1. BaPdO3 (space group P63mc): PBEsol+U calculated bandgap energy 1.60 eV
2. ordered Sc0.2In0.6Ga0.2N (space group R3m, No. 160): r2SCAN+rVV10 calculated bandgap energy 0.76 eV